First-principles data

| compound | symmetry | system | method | remark | result |
|---|---|---|---|---|---|
| strontium aluminum oxide (Sr$_{3}$Al$_{2}$O$_{6}$) | P2$_{1}$/c | (001) slab | band alignment in G0W0 (on r²SCAN's bands) | the crystal distorts in a learned potential | ionisation energy by G0W0 at the most stable face 5.54 eV; electron affinity by G0W0 at the most stable face 0.12 eV |
| (100) SSiTe surface | P2$_{1}$/c | - | band alignment in G0W0 (on r²SCAN's bands) | - | ionisation energy by G0W0 at the most stable face 6.35 eV; electron affinity by G0W0 at the most stable face 3.65 eV |
| BaBAsO5 | P3121 | (10-10) surface | band alignment in G0W0 (on r²SCAN's bands) | - | ionisation energy by G0W0 at the most stable face 9.14 eV; electron affinity by G0W0 at the most stable face 1.87 eV |
| (0001) rhombohedral Bi$_{2}$Se$_{3}$ surface | R$\bar{3}$m | - | band alignment in G0W0 (on r²SCAN's bands) | - | ionisation energy by G0W0 at the most stable face 6.31 eV; electron affinity by G0W0 5.40 eV |
| (01$\bar{1}$8) CdGaSbTe surface | R3m | - | band alignment in G0W0 (on r²SCAN's bands) | - | ionisation energy by G0W0 at the most stable face 5.55 eV; electron affinity by G0W0 4.84 eV |
| barium zinc uranium oxide (Ba$_{2}$ZnUO$_{6}$) | Fm$\bar{3}$m | (111) slab | band alignment in G0W0 (on r²SCAN's bands) | edges about 1.2 eV deeper on a face of like energy | ionisation energy by G0W0 at the most stable face 5.44 eV; electron affinity by G0W0 at the most stable face 1.11 eV |
| (10$\bar{1}$0) GaInO$_{3}$ II surface | - | - | band alignment in G0W0 (on r²SCAN's bands) | - | ionisation energy by G0W0 at the most stable face 7.84 eV; electron affinity by G0W0 4.11 eV |
| (001) Bi$_{4}$S$_{3}$Se$_{3}$ surface | Pmc2$_{1}$ | - | band alignment in G0W0 (on r²SCAN's bands) | - | ionisation energy by G0W0 at the most stable face 6.19 eV; electron affinity by G0W0 4.45 eV |
| K2HoF5 | Pnma | (101) surface | band alignment in G0W0 (on r²SCAN's bands) | 4f levels left out | ionisation energy by G0W0 at the most stable face 10.29 eV; electron affinity by G0W0 at the most stable face -1.33 eV |
| lanthanum yttrium oxide (LaY$_{7}$O$_{12}$) | C2/c | (011) slab | band alignment in G0W0 (on r²SCAN's bands) | - | ionisation energy by G0W0 at the most stable face 7.23 eV; electron affinity by G0W0 at the most stable face 1.17 eV |
| SrGaAsO | P63mc | (10-10) surface | band alignment in G0W0 (on r²SCAN's bands) | - | ionisation energy by G0W0 at the most stable face 4.79 eV; electron affinity by G0W0 2.25 eV |
| strontium tin oxide (Sr$_{3}$SnO$_{5}$) | I4/mcm | (100) slab | band alignment in G0W0 (on r²SCAN's bands) | a learned potential puts a cut that couldn't be used 0.15 J/m² lower; the crystal distorts in a learned potential | ionisation energy by G0W0 at the most stable face 3.20 eV; electron affinity by G0W0 at the most stable face -0.25 eV |
| (001) AgAl$_{3}$As$_{2}$Se$_{2}$ surface | P$\bar{4}$m2 | - | band alignment in G0W0 (on r²SCAN's bands) | - | ionisation energy by G0W0 at the most stable face 5.92 eV; electron affinity by G0W0 3.51 eV |
| calcium indium bromide (CaInBr$_{3}$) | Cmcm | (010) slab | band alignment in G0W0 (on r²SCAN's bands) | - | ionisation energy by G0W0 at the most stable face 7.20 eV; electron affinity by G0W0 2.26 eV |
| (100) ClCs$_{2}$HO surface | P2$_{1}$/m | - | band alignment in G0W0 (on r²SCAN's bands) | - | ionisation energy by G0W0 at the most stable face 6.86 eV; electron affinity by G0W0 0.25 eV |
| calcium indium sulfide (Ca$_{2}$In$_{2}$S$_{5}$) | P$\bar{3}$m1 | (0001) slab | band alignment in G0W0 (on r²SCAN's bands) | - | ionisation energy by G0W0 at the most stable face 6.99 eV; electron affinity by G0W0 4.80 eV |